| Compound | Method | Refractive index from the HSE06 hybrid functional | HSE06 birefringence | expt. |
|---|---|---|---|---|
| Rh2O3(II)-type chromium(III) oxide | HSE06, on the structure from r2SCAN+U, of the electrons alone, at long wavelengths | 2.338 | 0.063 | Cr2O3 (eskolaite, R-3c): refractive index 2.5 (approximate value) |